{"formula": "Sb4SeTe5", "sg": "#10", "case": "two-dimensional structure, number of layers: 3", "xc": "PBE+D3(BJ)", "ionization potential [eV]": 4.6}
{"formula": "GeAsSe", "case": "two-dimensional structure", "xc": "HSEsol", "computed widest gap in the density of states around E_F [eV]": 2.776, "computed energy gap between occupied and unoccupied states [eV]": 2.776}
{"formula": "HfTaNbC3", "sg": "#107", "case": "neutral C self-interstitial, 30-atom supercell, referenced to the pure elements", "xc": "MACE-MPA-0 (machine-learned potential)", "energy of formation [eV]": 4.7}
{"formula": "ThSc3As4", "sg": "Pm-3m", "xc": "PET-MAD-S 1.6 (machine-learned potential)", "bulk modulus [GPa]": 95}
{"formula": "Cs3OCl", "sg": "P63/mmc", "xc": "DFT-LDA", "elastic tensor component C11 [GPa]": 42.09, "elastic tensor component C12 [GPa]": 17.14, "elastic tensor component C13 [GPa]": 10.23, "elastic tensor component C33 [GPa]": 36.90, "elastic tensor component C44 [GPa]": -5.62, "highest zone-center phonon frequency of the computed cell [cm^-1]": 368.0}
{"formula": "Ru2PAs", "sg": "#31", "case": "(100) slab, film thickness 6.4 Å", "xc": "GGA-PBE", "computed bandgap energy [eV]": 0.0}
{"formula": "In7P5As2", "sg": "Cm", "case": "neutral P-on-As antisite, 28-atom cell, from the pure elements", "xc": "RPBE", "remark": "doubtful: it includes the strain energy of another functional's geometry", "energy of formation [eV]": -0.1}
{"formula": "tetragonal scheelite bismuth vanadium tetraoxide", "case": "(001) slab, film thickness 5.8 Å", "xc": "PET-OMat-S (machine-learned potential)", "surface energy per unit area [J m⁻²]": 0.3}
{"formula": "Na2Sb2TeSe3", "sg": "Pm", "xc": "DFT-LDA", "enthalpy of mixing ΔH_mix from the R-3m end members NaSbTe2 and NaSbSe2 [meV/atom]": 9.216}
{"formula": "Ir4In5Ga3", "sg": "#215", "xc": "vdW-DF-C09", "density of electronic states g(E) within roughly 0.4 eV on either side of the Fermi level [states/eV per atom]": 0.443}
{"formula": "LiCuInGaO4", "sg": "#156", "xc": "r2SCAN meta-GGA", "remark": "doubtful", "m_h* (harmonic average over directions) [m_0]": 4.495}
{"formula": "MgSiO3", "sg": "C2/m", "xc": "HSE06@PBE", "computed lowest direct bandgap [eV]": 6.810, "measured": "MgSiO3 (enstatite, Pbca): band gap = 8.8 eV (300 K, normal-incidence specular reflectance)"}
{"formula": "Ni2GeSi", "sg": "#26", "xc": "GGA-PBE", "density of electronic states g(E) within roughly 0.2 eV on either side of the Fermi level [states/eV per atom]": 0.274}
{"formula": "Ga2InAsSb2", "sg": "#156", "xc": "PET-MAD-S 1.6 (machine-learned potential)", "V/N [Å³/atom]": 29}
{"formula": "Tl", "sg": "P63/mmc", "case": "(11-20) surface, 10.3 Å film", "xc": "PET-MAD-S 1.6 (machine-learned potential)", "surface energy per unit area [J m⁻²]": 0.4, "measured": "Tl (phase not stated): mean surface energy = 0.562 J/m² (545 K, in vacuum or argon)"}
{"formula": "Bi2InSbTe6", "sg": "#6", "xc": "PET-OMat-S+D3(BJ) (machine-learned potential)", "remark": "without LO-TO splitting", "highest-frequency Γ mode without LO–TO splitting [cm^-1]": 154}
{"formula": "BaScGa8", "sg": "C2/m", "case": "(010) surface, 4.6 Å film", "xc": "rev-vdW-DF2", "E_vac − E_F [eV]": 4.0}
{"formula": "wurtzite boron monophosphide", "xc": "TPSS", "computed bandgap energy [eV]": 1.0, "measured": "BP (adamantine, F-43m): band gap = 2.0 eV (300 K)"}
{"formula": "TaVO5", "sg": "#10", "xc": "GGA-PBEsol", "remark": "doubtful: it relaxed to a cell whose proportions differ from the given one's by over 8%", "computed bandgap energy [eV]": 1.0}
{"formula": "HfVS4", "sg": "#12", "xc": "r2SCAN meta-GGA", "remark": "doubtful: it includes the strain energy of another functional's geometry", "E_form [eV/atom]": -1.4}
{"formula": "sudburyite (palladium monoantimonide)", "sg": "#194", "case": "(10-10) slab, film thickness 14.3 Å", "xc": "GGA-PBE", "E_vac − E_F [eV]": 4.5}
{"formula": "Zr2PdZn", "sg": "#123", "case": "(110) slab, film thickness 4.8 Å", "xc": "GGA-PBE", "E_vac − E_F [eV]": 4.3}
{"formula": "Li2BaGa2", "sg": "#139", "case": "(100) slab, film thickness 7.4 Å", "xc": "WC", "E_vac − E_F [eV]": 2.7}
{"formula": "vysotskite (palladium monosulfide)", "sg": "#84", "case": "Au substituting for Pd (site 3 of 3), with 6.25% gold", "xc": "GGA-PBE", "computed energy gap between occupied and unoccupied states [eV]": 0.000}